First-principles data

HgCdTe2 in R3m, temperature: 300, bands: hse06, doping: 20 by Boltzmann transport at a constant relaxation time (r2SCAN's bands fitted to HSE06's, with spin-orbit coupling) -> peak power factor with electrons at 300 K for 10 fs 0.6 μW/(cm K²), peak power factor with electrons at 300 K for 10 fs along the best axis 0.7 μW/(cm K²), ratio of the best axis's peak power factor with electrons at 300 K to the worst axis's at that doping 1.2, Seebeck coefficient with 10²⁰ holes per cm³ at 300 K from the bands alone 94 μV/K, conductivity mass with 10²⁰ holes per cm³ at 300 K 0.53 mₑ, complexity factor with 10²⁰ holes per cm³ at 300 K 1.6
AgAt (silver astatide) in F-43m by Boltzmann transport at a constant relaxation time (r2SCAN's bands fitted to HSE06's, with spin-orbit coupling) -> peak power factor with electrons at 300 K for 10 fs 1.0 μW/(cm K²), peak power factor with electrons at 300 K for 10 fs along the best axis 1.0 μW/(cm K²), peak power factor with holes at 300 K for 10 fs 5.4 μW/(cm K²), peak power factor with holes at 300 K for 10 fs along the best axis 5.4 μW/(cm K²), conductivity mass with 10²⁰ holes per cm³ at 300 K 0.60 mₑ, Seebeck coefficient with 10²⁰ holes per cm³ at 300 K from the bands alone 105 μV/K
HgCdTeSe in R3m, temperature: 300, bands: hse06, doping: 20 by Boltzmann transport at a constant relaxation time (r2SCAN's bands fitted to HSE06's, with spin-orbit coupling) -> peak power factor with electrons at 300 K for 10 fs 0.5 μW/(cm K²), peak power factor with electrons at 300 K for 10 fs along the best axis 0.5 μW/(cm K²), ratio of the best axis's peak power factor with electrons at 300 K to the worst axis's at that doping 1.2, Seebeck coefficient with 10²⁰ holes per cm³ at 300 K from the bands alone 65 μV/K, conductivity mass with 10²⁰ holes per cm³ at 300 K 0.39 mₑ, complexity factor with 10²⁰ holes per cm³ at 300 K 1.4